## sublimation 1/2 Al2(C8H15N2)2(Et)4(s) → AlC12H25N2(g) (C8H15N2 has SMILES CCC(C)N=C1CCC[N-]1), molecular crystal in the P21/c structure, primitive cell of 2 formula units
PBE0-D4//rev-vdW-DF2 results
remark: the same calculation in rev-vdW-DF2 missed its lab check on differences between like compounds
static sublimation energy (no vibrations): 125.9 kJ/mol
sublimation enthalpy at 298 K (estimated as the static energy minus 2RT): 121.0 kJ/mol

## aqueous equilibrium [Si(C2H3O2)(OH)4]⁻ ⇌ [SiO2(C2H3O2)(OH)]²⁻ + H2O + H⁺, ligand, in any protonation state: acetate
PBE0-D3(BJ)/SMD//B3LYP-D4 with 12 explicit outer waters results
remark: the same calculation in ωB97M-V/SMD missed its lab check; the method's mean absolute error on like measurements is 2.2 log units
pKa at 25 °C: 8.4